We ran rev-vdW-DF2 on CH3C(CH2)N adsorbed on the W (110) facet and found that its d_min(C–W), adsorbate C to surface W is 2.22 angstrom, its d_min(H–W), adsorbate H to surface W is 2.06 angstrom, its d_min(N–W), adsorbate N to surface W is 2.07 angstrom, its longest C-H bond length in the adsorbate is 1.16 angstrom, its longest C-C bond length in the adsorbate is 1.50 angstrom and its C-N bond length of the adsorbed species is 1.40 angstrom.